TaN in P-6m2, WC-type structure, in tension along [2-1-10], other stresses relaxed | r2SCAN meta-GGA | Ta-N bond length (most elongated bond of this type) under a tensile strain of 0%: 2.226 Å | Ta-N bond length (most elongated bond of this type) under a tensile strain of 1%: 2.233 Å | Ta-N bond length (most elongated bond of this type) under a tensile strain of 2.5%: 2.244 Å | Ta-N bond length (most elongated bond of this type) under a tensile strain of 5%: 2.263 Å | Ta-N bond length (most elongated bond of this type) under a tensile strain of 7.5%: 2.283 Å | Ta-N bond length (most elongated bond of this type) under a tensile strain of 10%: 2.303 Å